Computed values

orthorhombic MnScAlS4 [Imma, orthorhombic] by r2SCAN shifted to the HSE06 gap -> RI at 589 nm (along a) 2.62, refractive index n along [010] at λ = 589 nm 2.69, refractive index n_c at 589 nm 2.69